aqueous [VO(H2PO4)(H3PO4)(OH)(H2O)2]⁺, distorted octahedral, singlet, ligand bound by 2 phosphoryl O, protonated at phosphoryl O ×5; ligand, in any protonation state: phosphate
functional: B3LYP-D4/C-PCM with no outer waters
d_min(V–Ophosphoryl): 1.904 Å
longest V–O(phosphoryl) distance: 1.926 Å
d(V–O_oxo): 1.555 Å
d(V–OH): 1.769 Å
length of the shortest V–OH₂ bond: 2.082 Å
maximum V–O distance to coordinated water: 2.482 Å